Calculated properties

fluorinated monoclinic ZrO₂(1̄11) surface at a F coverage of 18.0 nm⁻², reaction ZrBr4* → Zr vacancy + ZrBr4(g) at a top Zr atom (originally bonded to 6 F; already out on the surface, 6.4 Å from its lattice site), in a rebuilt form of the surface, 1.33 nm² cell by RPBE//r2SCAN+rVV10 (remark: not checked against measurements; a state may be metastable; the surface has many rebuilt forms, and lower ones may exist; the surface is metastable, as it has a lower form) => ΔE_des of the etch product 0.41 eV
LaCl₃ surface with (101̄0) orientation, reaction LaBr* + 2 Cl* → La vacancy + LaCl2Br(g) at a top La atom (originally bonded to 8 Cl), 1.96 nm² cell by r2SCAN+rVV10 (remark: not checked against measurements) => ΔE_des of the etch product 4.96 eV
(011̄2) CrF₃ at the fivefold site, reaction Cr(CH3)3* → Cr vacancy + Cr(CH3)3(g) at a top Cr atom (originally bonded to 5 F), 1.27 nm² cell by r2SCAN+rVV10 (remark: not checked against measurements; a state may be metastable; includes a rearrangement of the surface) => ΔE_des of the etch product 3.38 eV
amorphous ZrF4, reaction ZrI* + 3 F* → Zr vacancy + ZrF3I(g) at a top Zr atom (originally bonded to 6 F), 1.39 nm² cell by r2SCAN+rVV10 (remark: not checked against measurements; one site of one small amorphous model) => ΔE_des of the etch product 2.91 eV